DFT results

Crystal	System	Functional	Remark	Hole barrier height for polarization directed toward the interface [eV]
Pt/o-Hf0.5Zr0.5O2/Pt stack in short circuit ((001)-oriented Pca2_1 film, (110)-oriented metal)	single-domain ordered-alloy film of 8 cation layers, abrupt interfaces, fcc-Pt coherently strained to the film, cubic fluorite as the polarization reference	PBEsol with a finer k-mesh on r2SCAN+rVV10 geometries	the same calculation in HSE06 missed its lab check; the electrode is strained by up to 5.7%; an electrode reconstructed	1.10